Simulation summary

When a periodic anatase TiO2/SnO2 (100) heterostructure (2 and 1 cation planes in turn, stress-free, space group Imma, the ideal anatase cell's axes) is calculated with PBEsol on r²SCAN+rVV10 geometries (remark: not checked against measurements), the average oxygen Born charge along a is -2.77 e, the mean Born effective charge Z*_bb of O is -2.72 e and the Born effective charge along c averaged over all O ions is -2.56 e.